Simulation summary

Within RPBE on r2SCAN+rVV10 geometries, a ferroelectric Pca2_1 HfO$_{2}$(001) film sandwiched between W(110) electrodes under short-circuit conditions (8 cation planes thick, bcc W strained to fit the film, abrupt single-domain model, polarization counted from cubic fluorite, with 1/2 H added for each outermost cation at its top interface, polarized toward the top interface) (remark: not checked against measurements) is found to have an electron barrier shift ΔΦ$_{e}$ at the upper interface (nonstoichiometric minus stoichiometric) of -0.15 eV.